La₃Cu₄Ge₄ (Immm, no. 71), (121) surface by r2SCAN => adsorption energy of whole H2 in r2SCAN -0.15 eV
Ti₁₆N₁₅ (P4/mmm, no. 123), (001) surface by r2SCAN => adsorption energy of whole H2 in r2SCAN -0.15 eV